We ran r²SCAN+rVV10 on RbInGa2Cl8 in P-3 and found that its electron mass (in the ab plane) is 0.60 m_e and its electron mass (along c) is 0.54 m_e.
When UH2Br2 in C2/m is calculated with r²SCAN+rVV10, the electron mass (along b) is 2.8 m_e and the electron mass (at 2° from a) is 4.0 m_e.
When tin thiohypodiphosphate in R-3 is calculated with r²SCAN+rVV10, the electron mass (in the ab plane) is 0.65 m_e.
We ran r²SCAN+rVV10 on C10H7ClO in Pna21 and found that its electron mass (along a) is 1.7 m_e, its electron mass (along c) is 2.0 m_e and its electron mass (along b) is 6.9 m_e.
When PdSiTe3 in C2/m is calculated with r²SCAN+rVV10, the electron mass (at 9° from the normal to the ab plane) is 0.25 m_e, the electron mass (along b) is 0.27 m_e and the electron mass (at 9° from a) is 1.1 m_e.
When PbHf(AsO4)2 in C2/m is calculated with r²SCAN, the electron mass (along b) is 0.47 m_e, the electron mass (at 9° from [10−1]) is 0.74 m_e and the electron mass (at 15° from [101]) is 1.4 m_e.
When Ba4MnPu3O12 in Fmm2 is calculated with r²SCAN, the electron mass (along b) is 23 m_e and the electron mass (along a) is 24 m_e.
When K3Ag3P2 in R-3m is calculated with r²SCAN+rVV10, the electron mass (in the ab plane) is 0.23 m_e and the electron mass (along c) is 1.8 m_e.
When Ba11InAs9 in Iba2 is calculated with r²SCAN+rVV10, the electron mass (along c) is 1.4 m_e, the electron mass (along b) is 1.5 m_e and the electron mass (along a) is 7.6 m_e.
We ran r²SCAN+U on NiCo2AsO6 in R3 and found that its electron mass (in the ab plane) is 8.5 m_e and its electron mass (along c) is 26 m_e.
We ran r²SCAN on Ca2LaSbO6 in P21/c and found that its electron mass (at 10° from the normal to the ab plane) is 0.75 m_e, its electron mass (along b) is 0.92 m_e and its electron mass (at 10° from a) is 1.2 m_e.
We ran r²SCAN+rVV10 on Tl3Ac3US8 in R-3m and found that its electron mass (in the ab plane) is 2.0 m_e and its electron mass (along c) is 35 m_e.